Task: estimate the PET-OMat-S (machine-learned potential) result for CsNa2Sb (R-3m).
Answer: K_0 10 GPa

Task: estimate the PET-OMat-S (machine-learned potential) result for In₂ZnGeAs₄ (I4̄2m) (fixed ZnIn₂SnAs₄ cell).
Answer: K_0 41 GPa

Q: What does DFT-r2SCAN give for Y₂SrCl₈ (P4/mmm)?
A: The K_0 is 39 GPa.

Q: What does PET-OMAD-S (machine-learned potential) give for ScAuAg (P4/mmm)?
A: The K_0 is 114 GPa.

Q: What does DFT-r2SCAN give for Ga₃Se₃S (R3̄m)?
A: The K_0 is 68 GPa.

Q: What does DFT-PBEsol give for PdCu2Zn2 (R-3m)?
A: The K_0 is 151 GPa.

Q: What does rev-vdW-DF2 give for ZrTeS₄ (P2/m)?
A: The K_0 is 34 GPa.

Q: What does PET-OMAD-S (machine-learned potential) give for Hf₃Si₅C₈ (P3m1)?
A: The K_0 is 176 GPa.

Q: What does DFT-r2SCAN give for MoMnFeZn (F-43m) (remark: doubtful)?
A: The K_0 is 145 GPa.

Task: estimate the DFT-HSE06 result for CuPd₂Ta (I4/mmm).
Answer: K_0 214 GPa

Q: What does PET-OMat-S (machine-learned potential) give for Si₇Ge₂Sn₅ (R3m)?
A: The K_0 is 56 GPa.

Q: What does PET-MAD-S 1.6 (machine-learned potential) give for KRbGeF₆ (P312)?
A: The K_0 is 20 GPa.

Q: What does r²SCAN+D3(BJ) give for In₂S₂Se (R3̄m) (fixed Sb₂S₂Se cell)?
A: The K_0 is 21 GPa.

Q: What does PET-OMAD-S (machine-learned potential) give for SnHgLi₂SSe₃ (Cm)?
A: The K_0 is 34 GPa.

Task: estimate the PET-OMat-S (machine-learned potential) result for NiPtCo₂Ru₄ (Amm2).
Answer: K_0 236 GPa

Q: What does DFT-r2SCAN give for Cu₄Pd₄La₃ (Immm)?
A: The K_0 is 92 GPa.

Task: estimate the DFT-HSE06 result for Ir₂Nb₃Ti₃ (Pmm2).
Answer: K_0 215 GPa

Q: What does optB88-vdW give for CdI2-type SiS₂?
A: The K_0 is 49 GPa.

Task: estimate the MACE-MPA-0 (machine-learned potential) result for HgV (R3̄m) (remark: not the ground state).
Answer: K_0 103 GPa

Task: estimate the DFT-PBEsol result for CaCo2Sn2 (I4/mmm).
Answer: K_0 87 GPa

Q: What does MACE-MPA-0 (machine-learned potential) give for ZrCoO₃ (R3̄)?
A: The K_0 is 157 GPa.

Task: estimate the DFT-PBEsol result for AlFeMn₂Ta₂ (Cmcm).
Answer: K_0 232 GPa

Task: estimate the DFT-PBEsol result for InPd₅Sc₄ (P4/mmm).
Answer: K_0 126 GPa

Task: estimate the SevenNet-l3i5 (machine-learned potential) result for Nb2C (P-3m1).
Answer: K_0 205 GPa